- gaseous Ti(SH)2⁻, doublet, anion of: bis(sulfanyl)titanium: B2GP-PLYP-D3(BJ)//ωB97X-D3(BJ) (remark: a ground state's spin is unsure; spin-contaminated) electronic energy of the S = 3/2 state relative to the S = 1/2 state 0.09 eV
- gaseous NiCl2(NCMe)⁺, doublet, cation of: (acetonitrile)dichloronickel: r²SCAN-D4//ωB97X-D3(BJ) electronic energy of the S = 3/2 state relative to the S = 1/2 state 0.21 eV
- gaseous Zr(OtBu), name: (tert-butoxo)zirconium: PBE0-D3(BJ)//ωB97X-D3(BJ) electronic energy of the S = 3/2 state relative to the S = 1/2 state 0.09 eV
- gaseous MoCl2(CO)3⁺, doublet, cation of: tricarbonyldichloromolybdenum: ωB97M-V//ωB97X-D3(BJ) electronic energy of the S = 3/2 state relative to the S = 1/2 state 0.37 eV
- gaseous ReO(NH2)⁻, doublet, anion of: amidooxorhenium: ωB97M-V//ωB97X-D3(BJ) (remark: a ground state's spin is unsure) electronic energy of the S = 3/2 state relative to the S = 1/2 state 0.14 eV
- gaseous RhCl⁻, doublet, anion of: rhodium monochloride: r²SCAN-D4//ωB97X-D3(BJ) electronic energy of the S = 3/2 state relative to the S = 1/2 state 0.11 eV
- gaseous IrOCl⁺, doublet, cation of: chlorooxoiridium: B2GP-PLYP-D3(BJ)//ωB97X-D3(BJ) (remark: spin-contaminated) electronic energy of the S = 3/2 state relative to the S = 1/2 state 0.55 eV
- gaseous IrF(NH2), name: amidofluoroiridium: r²SCAN-D4//ωB97X-D3(BJ) (remark: a ground state's spin is unsure) electronic energy of the S = 3/2 state relative to the S = 1/2 state 0.15 eV